Computed values

crystal  space group  case  functional  remark  lattice thermal conductivity at 300 K (free paths limited by boundaries to 20 nm) [W/(m K)]  lattice thermal conductivity at 300 K (free paths limited by boundaries to 100 nm) [W/(m K)]  lattice thermal conductivity at 300 K (free paths limited by boundaries to 1000 nm) [W/(m K)]
3C-SiC  F-43m  Ir on C's site, charge +1, no free-carrier scattering, 1e20 defects/cm³  r2SCAN + T-matrix and Boltzmann transport  this method missed its lab check on dopants that give free carriers; the defect's scattering is probably a little low  29.3  64.2  102